Crystal, Case, Functional, Remark, Shortest Al–N bond [Å], Maximum Al–N bond length [Å], d(Al–F) [Å]
AlN(0001) with 75% F coverage relative to the top-layer Al sites, "surface Al atom (bonded to 3 N and F; 1.8 Å below the adsorbate-free surface's top heavy atom) beside intact adsorbed WF6, 1.00 nm⁻² coverage", r2SCAN+rVV10, the slab has an unscreened polarization field; a bond of the surface opens, 1.86, 1.91, 1.93